Simulation summary

interstitial O near the interface of amorphous HfO2 on amorphous In3GaZn2O8, 5.9 Å into the amorphous HfO2 from interface 1, bonded to 2 Hf + 1 O at charge +2, bonded to 3 Hf at charge -2 by HISS (remark: one site in one model; the same calculation in HSE06 missed its lab check) -> U_eff = E(q+1) + E(q−1) − 2E(q) at q = 0 3.58 eV
O-terminated TiN(111) (1 ML of O on the sites of the next N layer, with H on one third of the O atoms), C atom (in C4HF5, which has no bond to the surface; bonded to 2 F and C; one of 2 alike) of reacted hexafluorobutadiene (split into C4HF5 (with H from the slab, with no bond to the surface) and HF (with H from the slab, with no bond to the surface)), coverage 1.08 × 10¹⁴ cm⁻² by r²SCAN on r²SCAN+rVV10 geometries (remark: an idealized termination; other products may be lower; a charge-transfer final state, so the main line may lie higher) -> final-state partial charge on C from Bader analysis, including the charge of the core hole 0.23 e, Bader electron gain ΔN of the adsorbate in response to core ionization (overestimates the transferred charge) 0.59
β-phase Si3N4(0001) with surface group densities of 6.0 nm⁻² (NH2) and 6.0 nm⁻² (NH), reaction N-MoCl4* + NH3 + NH3 → N-MoCl3(NH2)* + NH3·HCl (co-reactant's ligand exchange; following N-H* + MoCl5 → N-MoCl4* + HCl; the grafted Mo is bonded to one N of the surface; one surface proton has also moved), 1.50 nm² surface cell by HSE06-D3(BJ)//r²SCAN+rVV10 (remark: not checked against measurements) -> E_coads of both molecules before reaction, negative = bound -1.26 eV, E(adsorbed products) − E(separated reactants), before desorption -0.68 eV
interstitial H in amorphous In-Zn oxide (In:Zn = 2:1), charge -1, with H bonded to In at 1.87 Å, In at 1.92 Å, and 2.59 Å from the nearest O by r²SCAN (remark: a learned potential made the glass; this method's wavenumbers just missed their lab check) -> ω_max of H (harmonic) 1401 cm^-1, net Bader charge of H -0.45 e
GaN (wurtzite), Gd content 50% of cation sites, zero stress, single Ga24Gd24N48 SQS, monodomain state by r²SCAN (remark: not checked against measurements) -> stiffness matrix element C11 154 GPa, stiffness matrix element C12 101 GPa, stiffness matrix element C13 110 GPa, stiffness matrix element C33 169 GPa, stiffness matrix element C44 56 GPa
monoclinic ZrO2, vacancy–Mg defect pair (V_O–Mg_Zr), charge 0, on the O site with 3 Zr at 2.05 to 2.16 Å, atom: O with 3 Zr at 2.10 to 2.23 Å and 1 Mg at 2.23 Å, 2.2 Å from the defect by PBEsol ΔSCF on r²SCAN geometries (remark: such values missed their lab check) -> O 1s core-level shift relative to the same site in the perfect crystal -0.49 eV, O 1s core-level shift with respect to the site-averaged pristine bulk value -0.26 eV
gas-phase ion-pair formation e⁻ + As(iPr)Cl2 → As(iPr)Cl⁺ + Cl⁻ + e⁻ by B2GP-PLYP-D3(BJ)//ωB97X-D3(BJ) (remark: not checked against measurements) -> reaction threshold energy from thermochemistry at 0 K 7.71 eV
substitutional C on the Se site in a freestanding puckered GeSe monolayer by HSE06 (remark: such values missed their lab check) -> (0/-) acceptor level above the valence band 1.11 eV, (0/-) acceptor level below the conduction band 0.79 eV, (0/-1) transition level referenced to vacuum -4.00 eV, (-/2-) double acceptor level above the valence band 1.81 eV, (-/2-) double acceptor level below the conduction band 0.10 eV, (-1/-2) transition level referenced to vacuum -3.30 eV
Cl-covered Ge(001)-2×1, neutral Sn atom on Ge's site, 1.28 nm² cell by r²SCAN+rVV10 (remark: this method missed its lab check) -> energy change on moving the atom from the ninth to the sixth layer -0.01 eV
CH3N(CH2)CH3(ads) → CH3N(CH2)CH2(ads) + H(ads) on the Ni(111) surface by harmonic transition-state theory on r²SCAN+rVV10//rev-vdW-DF2 (remark: the same calculation in rev-vdW-DF2 missed its lab check on barriers) -> log10(k1/s⁻¹), forward step, T = 200 °C 5.6, log10(k1/s⁻¹), forward step, T = 300 °C 6.8, log10(k1/s⁻¹), forward step, T = 400 °C 7.7, common logarithm of the rate constant of the back reaction in s⁻¹ per site, at 300 °C and unit coverages 6.3
bare Cu(111), ordered monolayer of the thiol C6H6S (R-SH → RS* + ½ H2, R = phenyl), 3.64 molecules per nm², 1 per cell by rev-vdW-DF2 (remark: this kind of calculation missed its lab check; without the metal adatoms that real thiolates bind; such tilts were far too large) -> angle between the chain axis and the surface normal 47 deg
unmodified gold (111), ordered monolayer of the phosphonic acid C6H7O3P (R-PO(OH)2 → RPO3H* + ½ H2, R = phenyl), Γ = 3.43 molecules nm⁻², 1/cell by rev-vdW-DF2 (remark: this kind of calculation missed its lab check; without the herringbone reconstruction) -> film thickness from the topmost atom of the uncoated substrate to the topmost atom of the monolayer, ignoring hydrogen 6.8 Å